| Crystal | Symmetry | Case | Theory | Result |
|---|---|---|---|---|
| SrPtGe | P213 | (001) surface plane, slab thickness = 9.9 Å | PBEsol | specific surface energy 1.09 J m-2 |
| Ba2PtPdGa6 | R-3m | (11-20) surface, 6.5 Å film | WC | N(E) within ~0.2 eV of EF 0.577 states/eV per atom |
| Ta2MoSe4Te2 | P3m1 | - | r2SCAN+rVV10 | N(E) within ~0.4 eV of EF 0.567 states/eV per atom |
| Au5Ga2Ge2 | C2/m | silicon on the gallium site, substitution level 1/6 | r2SCAN | lattice constant a 12.83 Å; b-axis length 3.982 Å; c-axis lattice parameter 8.525 Å; average distance from the dopant site to its 10 nearest neighbors 2.862 Å; ΔV_atom/V_atom 0.667 % |
| ZrTa2C | Cmmm | (100) surface plane, slab thickness = 4.8 Å | r2SCAN | work function φ 4.35 eV |
| Ag8Sb | I4/mmm | (100) surface plane, slab thickness = 4.3 Å | PBEsol | specific surface energy 1.12 J m-2 |
| Zr4GaAl | P4/mcc | - | WC | N(E) within ~0.4 eV of EF 1.188 states/eV per atom |
| HfVPd3Te10 | P1 | neutral tellurium vacancy (site 9 of 10), 30 atoms/cell | mTASK | N(E) within ~0.4 eV of EF 0.422 states/eV per atom; spin polarization near the Fermi level 8.64 %; net magnetic moment of the simulation cell (spin only) 2.806 μB; maximum local spin moment 2.233 μB |